DFT results

With r²SCAN, we obtain for hexagonal MoP a formation energy from the elements of -0.71 eV atom⁻¹. With r²SCAN, we obtain for Sr4ZnO5 in Pmc2_1, no. 26 (non-spin-polarized) a formation energy from the elements of -2.70 eV atom⁻¹. With r²SCAN, we obtain for TiTcO4 in P-42_1m, no. 113 a formation energy from the elements of -2.49 eV atom⁻¹. With r²SCAN+U, we obtain for NiFeHfO5 in P-1 a formation energy from the elements of -2.13 eV atom⁻¹. With r²SCAN, we obtain for CaSiAs2S6 in P2_1/c, no. 14 a formation energy from the elements of -0.71 eV atom⁻¹. With r²SCAN+rVV10, we obtain for NaLiS in P4/nmm, no. 129 a formation energy from the elements of -1.41 eV atom⁻¹. With r²SCAN+rVV10, we obtain for Mn3RuGaSb5 in P3m1, no. 156 a formation energy from the elements of -0.21 eV atom⁻¹. Calculations on HfTi2Cr3Ge3 in Amm2, no. 38 with r²SCAN yield a formation energy from the elements of -0.45 eV atom⁻¹. With r²SCAN+rVV10, we obtain for ZnSn2Sb2 in C2, no. 5 a formation energy from the elements of -0.06 eV atom⁻¹. With r²SCAN, we obtain for Ga2TiO2 in P-3m1 a formation energy from the elements of -1.76 eV atom⁻¹. With r²SCAN+rVV10, we obtain for PdIn2Se4 in I4/m, no. 87 a formation energy from the elements of -0.58 eV atom⁻¹. With r²SCAN, we obtain for Ti3Cu in Pm-3n, no. 223 a formation energy from the elements of -0.05 eV atom⁻¹. Calculations on Fe3Si5 in P-4n2, no. 118 with r²SCAN yield a formation energy from the elements of -0.13 eV atom⁻¹. With r²SCAN+rVV10, we obtain for NiTe2 in Fd-3m, no. 227 a formation energy from the elements of -0.22 eV atom⁻¹. Experimentally, NiTe2 (P-3m1) has a formation enthalpy of -21 kcal/mol (298 K). Calculations on Ni2SbP in Pnma, no. 62 with r²SCAN+rVV10 yield a formation energy from the elements of -0.36 eV atom⁻¹. With r²SCAN, we obtain for Nb4Cr3Cu3 in P-3m1, no. 164 a formation energy from the elements of 0.07 eV atom⁻¹. Calculations on Cs2Hg(TeO3)2 in C2/m, no. 12 with r²SCAN yield a formation energy from the elements of -1.25 eV atom⁻¹. Calculations on Ti2CrSn4 in Cccm, no. 66 with r²SCAN yield a formation energy from the elements of -0.12 eV atom⁻¹. Calculations on Mn4FeCo7Zn8 in P1, no. 1 with r²SCAN yield a formation energy from the elements of -0.08 eV atom⁻¹. Calculations on BeZnSb2 in P4_2/mmc, no. 131 with r²SCAN+rVV10 yield a formation energy from the elements of 0.27 eV atom⁻¹. Calculations on Mg9N2Te6 in P-4m2, no. 115 with r²SCAN+rVV10 yield a formation energy from the elements of -0.93 eV atom⁻¹. With r²SCAN, we obtain for K2ReCl2F4 in P2_1, no. 4 a formation energy from the elements of -2.34 eV atom⁻¹. With r²SCAN+U, we obtain for RbCuCoO2 in Fmmm a formation energy from the elements of -1.09 eV atom⁻¹. Calculations on Zn3TeSe2O4 in P2_1, no. 4 with r²SCAN+rVV10 yield a formation energy from the elements of -1.04 eV atom⁻¹. Calculations on Sc2TiAl in P4/mmm with r²SCAN yield a formation energy from the elements of -0.24 eV atom⁻¹. With PBEsol, we obtain for Ti8MnAl7 in I4/mmm, no. 139 a formation energy from the elements of -0.35 eV atom⁻¹. With r²SCAN+rVV10, we obtain for La2MgSnTe6 in P6_3/mmc, no. 194 a formation energy from the elements of -1.03 eV atom⁻¹. Calculations on Ba2GeO3 in R-3m, no. 166 with r²SCAN yield a formation energy from the elements of -2.28 eV atom⁻¹. Calculations on HgSe2 in Pa-3, no. 205 with r²SCAN+rVV10 yield a formation energy from the elements of -0.07 eV atom⁻¹. With r²SCAN, we obtain for Ca4Y2Mn3Al9 in P-3m1, no. 164 a formation energy from the elements of -0.34 eV atom⁻¹. With r²SCAN, we obtain for LiYF4 in I41/a a formation energy from the elements of -4.06 eV atom⁻¹. With r²SCAN, we obtain for SbO2 in C2 a formation energy from the elements of -1.34 eV atom⁻¹. In the lab, Sb2O4 (phase not stated) shows a formation enthalpy of -213 kcal/mol, or -1.539 eV/atom (298 K).